1. Ru(0001) + (2×2)-O_hcp at θ = 1/4, reaction Ru(EtCp)2 → C14H17Ru* + H* (by C-H scission, with the H going to the surface's O; Ru(EtCp)2 = bis(ethylcyclopentadienyl)ruthenium) at a full inhibitor layer of butanethiol (bound by BuSH → C4H9S* + ½ H2; 5.7 per nm²), 1.76 nm² supercell, gas pressure 10 Pa: transition-state theory on rev-vdW-DF2//r²SCAN+rVV10 (remark: not checked against measurements; from a constrained structure, not a true saddle; the final products' energy is unknown; the inhibitors move aside, over an unknown barrier; with estimated vibrations) log10 of the net rate per site in s⁻¹, ignoring competing reactions (150 °C) -56.0, log10 of the net rate per site in s⁻¹, ignoring competing reactions (250 °C) -45.5, log10 of the net rate per site in s⁻¹, ignoring competing reactions (350 °C) -38.3
2. hydroxylated monoclinic HfO2(-111), with 2.3 terminal OH and 2.3 bridging OH per nm², reaction O-H* + HfCp(NMe2)3 → O-Hf(C5H5)(NMe2)2* + HNMe2 (HfCp(NMe2)3 = (cyclopentadienyl)tris(dimethylamido)hafnium), 1.31 nm² cell, gas at 10 Pa: transition-state theory on r²SCAN+rVV10 (remark: this method missed its lab check on sticking probabilities; a lower path may exist) log10 of the net rate per site in s⁻¹, ignoring competing reactions (150 °C) 4.1, log10 of the net rate per site in s⁻¹, ignoring competing reactions (250 °C) 4.1, log10 of the net rate per site in s⁻¹, ignoring competing reactions (350 °C) 4.0, log10 of the net rate per site in s⁻¹, ignoring competing reactions (450 °C) 3.9
3. clean (111) facet of Cu, reaction [C6H5N]H* + Al(iBu)3 → [C6H5N]Al(iBu)2* + isobutane (Al(iBu)3 = triisobutylaluminium) at a full inhibitor layer of aniline (bound by aniline → C6H6N* + ½ H2; 5.4 per nm²), less one molecule per cell,, 1.48 nm² supercell, gas pressure 10 Pa: transition-state theory on r²SCAN+rVV10 (remark: not checked against measurements; a lower path may exist; from a constrained structure, not a true saddle; the final products' energy is unknown; with estimated vibrations) log10 of the net rate per site in s⁻¹, ignoring competing reactions (150 °C) -30.1, log10 of the net rate per site in s⁻¹, ignoring competing reactions (250 °C) -24.8, log10 of the net rate per site in s⁻¹, ignoring competing reactions (350 °C) -21.2
4. NH-covered TiN(111) with one group on every site that the next nitrogen layer would occupy, reaction N-H* + HfCp(NMe2)3 → N-Hf(NMe2)3* + CpH (HfCp(NMe2)3 = (cyclopentadienyl)tris(dimethylamido)hafnium), 0.93 nm² supercell, gas pressure 10 Pa: transition-state theory on r²SCAN+rVV10 (remark: this method missed its lab check on sticking probabilities; crowded by its periodic images; with estimated vibrations) log10 of the net rate per site in s⁻¹, ignoring competing reactions (150 °C) -22.0, log10 of the net rate per site in s⁻¹, ignoring competing reactions (250 °C) -18.8, log10 of the net rate per site in s⁻¹, ignoring competing reactions (350 °C) -16.7, log10 of the net rate per site in s⁻¹, ignoring competing reactions (450 °C) -15.1
5. clean (110) facet of W, reaction MoCl5 → MoCl4* + Cl* at a full inhibitor layer of butanethiol (bound by BuSH → C4H9S* + ½ H2; 6.1 per nm²), 1.48 nm² supercell, gas pressure 10 Pa: transition-state theory on optB88-vdW//r²SCAN+rVV10 (remark: not checked against measurements; each molecule is taken to wait as the bound ion; from a constrained structure, not a true saddle; the adsorbed precursor is ionized, so this holds only at about one per cell; the final products' energy is unknown; the inhibitors move aside, over an unknown barrier; the top may be a constrained point on the way into the layer; with estimated vibrations) log10 of the net rate per site in s⁻¹, ignoring competing reactions (250 °C) -24.7, log10 of the net rate per site in s⁻¹, ignoring competing reactions (400 °C) -18.9, log10 of the net rate per site in s⁻¹, ignoring competing reactions (550 °C) -15.6
6. amorphous SiO2 surface with a Si-CH3 density of 4.1 nm⁻², reaction Mo(PhEt)2 → Mo(PhEt)* + PhEt (Mo(PhEt)2 = bis(ethylbenzene)molybdenum), 1.45 nm² supercell, gas pressure 10 Pa: transition-state theory on optB88-vdW//r²SCAN+rVV10 (remark: r2SCAN+rVV10 missed its lab check on sticking probabilities; a higher saddle may lie on the way; a lower path may exist; an unconfirmed saddle; from a constrained structure, not a true saddle; may include the release of crowding strain; one patch of a glass that a learned potential made; the slab may have a lower form) log10 of the net rate per site in s⁻¹, ignoring competing reactions (150 °C) -19.2, log10 of the net rate per site in s⁻¹, ignoring competing reactions (250 °C) -14.6, log10 of the net rate per site in s⁻¹, ignoring competing reactions (350 °C) -11.5, log10 of the net rate per site in s⁻¹, ignoring competing reactions (450 °C) -9.3